Simulation summary

[HSE06] marcasite-type NiSe2 (space group Pnnm), (100)-oriented surface, 4.8 Å thick layer (remark: doubtful: it includes the strain energy of another functional's geometry): specific surface energy = 0.66 J/m²